DFT results

r²SCAN+rVV10 predicts that SiMe2(NMe2)2 adsorbed on β-Si3N4(0001) with 6.0 F and 6.0 NH per nm² (not dissociated, surface concentration 0.67E14 cm-2) has a closest nonbonded contact between adsorbate H and surface F of 2.35 Å, a maximum change in Si–N bond length upon adsorption of 0.026 Å and a maximum change in C–N bond length upon adsorption of 0.013 Å.
r²SCAN+rVV10 predicts that SiMe2(NMe2)2 adsorbed on fluorinated α-Al2O3(0001), with 15.3 bridging F per nm² (coverage 0.73 per nm², intact) has a closest nonbonded contact between adsorbate H and surface F of 2.47 Å, a maximum change in Si–N bond length upon adsorption of 0.025 Å and a maximum change in C–N bond length upon adsorption of 0.010 Å.